Computed values

Within r2SCAN, lanthanum magnesium palladium germanide (La₂MgPd₃Ge₄) (space group P4̄m2) is found to have a n(La 5d) per atom summed over filled states of 2.1, a centroid of the occupied La 5d PDOS (EF = 0) of -2.40 eV, a n(La 4f) per atom summed over filled states of 0.2, a centroid of the occupied La 4f PDOS (EF = 0) of -1.67 eV, a n(Pd 4d) per atom summed over filled states of 9.2 and a centroid of the occupied Pd 4d PDOS (EF = 0) of -3.54 eV. Within r²SCAN+U, AcMo3(BO3)4 (space group R32) is found to have an electron effective mass m* of 10.00 mₑ. BaNH (space group Cmcm) was studied in r²SCAN+SOC, where its hole-band spin splitting equals 0.00 meV, its linear-in-k valence-band spin-splitting parameter equals 0.00 eV Å, its conduction-band spin splitting equals 0.00 meV and its k-linear conduction-band spin-splitting coefficient equals 0.00 eV Å. Cl₃HTl₂ (space group P1̄) was studied in r²SCAN+rVV10, where its electron effective mass m* equals 0.61 mₑ. CeHg3 (space group P63/mmc) was studied in r2SCAN, where its largest local spin moment inside an integration sphere equals 1.07 μB. Within r2SCAN, copper magnesium fluoride (CuMgF₅) (space group Immm) is found to have an electron DOS effective mass of 7.0 mₑ, a Nc at 300 K of 4.6e+20 cm⁻³, an energy distance to the next-lowest conduction band with the same spin orientation of 0.07 eV, a hole effective mass mp* of 3.9 mₑ, a mh* (DOS) of 11 mₑ and an effective valence band density of states (300 K) of 8.9e+20 cm⁻³. Within r²SCAN+rVV10, rubidium magnesium indium chloride (RbMgInCl₆) (space group P312) is found to have a nearest-neighbour Mg–Cl distance of 2.50 Å, a nearest-neighbour In–Cl distance of 2.53 Å and a nearest-neighbour Rb–Cl distance of 3.24 Å. Within r2SCAN, Pd₂InAl intermetallic (space group P2₁) is found to have an average Pd Bader charge of -1.10 e, an average In Bader charge of 0.58 e and an average Al Bader charge of 1.62 e.